crystal & space group & case & theory & E_surf [J/m^2] \\
\hline
CaAcZn2 & Fm-3m, No. 225 & (331) surface plane & r²SCAN & 0.85 \\
Zr4TaAl3 & I4/mcm, No. 140 & (310) surface plane & GGA-PBEsol & 2.06 \\
MgCd3Se4 & P-43m, No. 215 & (100) surface plane & r²SCAN & 0.50 \\
Hf2N2S & P-3m1, No. 164 & (01-12) surface plane & r2SCAN+rVV10 & 1.47 \\